DFT results

1. molecular O2 interstitial defect in amorphous InGaO (In/Ga = 2/1), referenced to O2 gas with the Fermi level at the bottom of the conduction band, in the configuration beside a void that for defect charge 0 is triplet O2, one oxygen atom bonded to no metal and the other to indium at 2.62 Å: DD-PBE0 (remark: a learned potential made the glass; not checked against measurements, and a related check on crystals missed; without dispersion; one site in one model) defect formation energy, q = 0 2.03 eV, defect formation energy, q = -1 0.97 eV, defect formation energy, q = -2 -0.21 eV
2. F⁻-assisted hydrolysis of the Si–O bond in Si(OH)2F-OSiH3 (SiO2 cluster model) in aqueous solution, explicit solvation by 3 further H2O, 1 mol dm⁻³ etchant, by an associative mechanism: ωB97M-V/C-PCM//B3LYP-D4 (remark: this method missed its lab check) G(reactant complex) − G(separated reactants) at 25 °C -3.0 kJ/mol, relative Gibbs energy of TS1 (Si-O formation, 25 °C, separated reactants taken as zero) 27.0 kJ/mol, relative Gibbs energy of intermediate 1 (adduct, 25 °C, separated reactants = 0) 27.9 kJ/mol, ΔG(separated reactants → adduct Int2) at 25 °C 26.5 kJ/mol, TS3 free energy vs. free reactants (H transfer with Si-O bond rupture, 25 °C) 37.0 kJ/mol, G(product complex) − G(separated reactants) at 25 °C 10.2 kJ/mol